Formula & Method & Remark & Electronic reaction energy [eV] & Reaction free energy with each gas at 1 bar (200 °C) [eV] & Reaction free energy with each gas at 1 bar (300 °C) [eV] & Reaction free energy with each gas at 1 bar (400 °C) [eV] \\
\hline
reaction MoH2(EtCp)2(g) + 28/3 O3(g) → Mo(s) + 14 CO2(g) + 10 H2(g) & rev-vdW-DF2 & this method missed its lab check, putting depositions too far uphill & -66.36 & -75.87 & -77.59 & -79.32 \\